compound	system	functional	remark	min. Si-Cu interatomic distance, d_min [angstrom]	Bader charge on the silicon solute [e]	Δδ_n (normal expansion, relative to clean GB) [angstrom]
Si at the Σ5 (210)[001] symmetric tilt grain boundary in fcc Cu	substituting for Cu, 7.0 solute atoms per nm²	r2SCAN meta-GGA	the solute changed the boundary's structure	2.25	0.17	0.13